Ruddlesden–Popper Sr3Ti2O7, (1 0 1) slab, outermost layer a half-occupied layer of O, subsurface TiO, O and Sr by r²SCAN => surface energy 1.2 J m-2
LiWSbO6 (Pbcn), (130) surface, ending in half a plane of O over half a plane of O and O by r²SCAN => surface energy 0.8 J m-2
CaCu5-type LaCo5 (P6/mmm), (10-11) slab, outermost layer a half-occupied layer of Co, subsurface Co and LaCo2 by r²SCAN => surface energy 1.7 J m-2
Cu2MoO5 (C2/m), (100) surface, ending in 2 O over Cu by r²SCAN => surface energy 0.6 J m-2
Mo3B2 (P4/mbm), (1 0 0) slab, outermost layer Mo, subsurface B by r²SCAN => surface energy 3.2 J m-2
alpha-NbO2 (I41/a), (1 0 0) slab, outermost layer O, subsurface O and Nb by r²SCAN => surface energy 1.1 J m-2
Nb6MoMn (I4/mmm), (100) surface, ending in Nb6MoMn over Nb6MoMn by r²SCAN => surface energy 2.3 J m-2
NiCrO4 (Cmcm), (0 1 1) slab, outermost layer 4 O, subsurface Cr by r2SCAN+U => surface energy 0.6 J m-2
ZrCuGe2 (P4/nmm), (1 0 0) slab, outermost layer ZrCuGe2, subsurface ZrCuGe2 by r²SCAN => surface energy 1.8 J m-2
BaLa2ZnO5 (I4/mcm), (1 0 1) slab, outermost layer a half-occupied layer of O, subsurface La by r²SCAN => surface energy 1.1 J m-2
Ag3VSe2S2 (Cmm2), (010) surface, ending in half a plane of Ag over S by r2SCAN+rVV10 => surface energy 0.3 J m-2
In4GeS3 (I4/mmm), (100) surface, ending in In4GeS3 over In4GeS3 by r²SCAN => surface energy 0.3 J m-2